With r2SCAN+rVV10, we obtain for the ligand transfer F* + SiCl(CH3)3 → Cl* + SiF(CH3)3, which hands Cl to a top Zn atom (originally bonded to 5 F) on ZnF2(110) (1.65 nm² cell) a Cl-Zn separation at the saddle point (bond formed in the reaction) of 2.31 Å, a Si-F separation at the saddle point (bond formed in the reaction) of 2.20 Å, a Si-Cl separation at the saddle point (bond broken in the reaction) of 2.42 Å and a lower bound on the imaginary-mode wavenumber of the transition state of 138 1/cm.